{"formula": "bixbyite indium(III) oxide", "case": "(N_O–H_i) defect complex, charge +1, spin 1/2, about C1 symmetry, nucleus: In with 4 O at 2.07 to 2.23 Å and 1 N at 2.15 Å, 2.15 Å from the atom with the most spin", "xc": "PBEsol on HSE06 geometries", "remark": "this charge is never the stable one; the isotropic part lacks core polarization", "isotropic ¹¹⁵In hyperfine coupling a [MHz]": -192, "axial ¹¹⁵In hyperfine coupling b (A∥ = a + 2b) [MHz]": -2.62}
{"formula": "monoclinic IGZO", "sg": "P2/m", "case": "Cr_Ga defect, Ga and Zn ordered in rows, charge 0, spin 3/2, about Cs symmetry, nucleus: In with 6 O at 2.15 to 2.21 Å, 3.63 Å from the atom with the most spin, mean of 2 alike", "xc": "HSE06", "remark": "the isotropic part lacks core polarization", "isotropic ¹¹⁵In hyperfine coupling a [MHz]": 14.9, "axial ¹¹⁵In hyperfine coupling b (A∥ = a + 2b) [MHz]": 0.83}